When the (11-20) surface plane of alumina (Al2O3) [R3m] (9.0 Å thick) is calculated with PBE+D3, the computed minimum direct band gap is 3.489 eV. In the lab, bulk Al2O3 (hR10, R-3c) shows a band gap of 8.7 eV (ceramic, >99% purity).
We ran PBE+D3(BJ) on a free-standing 2D crystal of BiSb3Se3Te3 [Cm] (1-layer) and found that its computed band-gap energy is 0.35 eV.